Calculated properties

rVV10 run on C6H9N3Te2 (#4) finished: mean electron effective mass = 0.80 m_e
rVV10 run on Si6H22N2O6P2 (#14) (remark: doubtful) finished: mean electron effective mass = 1.83 m_e
rev-vdW-DF2 run on Bi3GaS3Te3 (#6) finished: mean electron effective mass = 0.24 m_e
DFT-r2SCAN run on K3BiAs6Se12 (#147), +2% uniaxial strain along [1-100] finished: mean electron effective mass = 0.36 m_e
EV93 run on Ba2CaSb2 (P-3m1) finished: mean electron effective mass = 0.43 m_e
DFT-r2SCAN run on In4Hf2SnO12 (#1) finished: mean electron effective mass = 0.29 m_e
DFT-r2SCAN run on CaZrIrAl (#216) (remark: doubtful) finished: mean electron effective mass = 0.91 m_e
GLLB-SC run on wurtzite CdTe (#186), -1.6% biaxial strain in the (10-10) plane finished: mean electron effective mass = 0.09 m_e; vs expt.: unstrained CdTe (F-43m): electron mass 0.11 m_e (298 K)
OFR2 run on C6H8N2O2 (#14) finished: mean electron effective mass = 2.57 m_e
DFT-HSE06 run on K2AuGaF6 (#12) finished: mean electron effective mass = 0.87 m_e
DFT-r2SCAN run on InAl4PSb4 (#82) finished: mean electron effective mass = 0.31 m_e
DFT-HSE06 run on Li3VSSe3 (#160) finished: mean electron effective mass = 2.05 m_e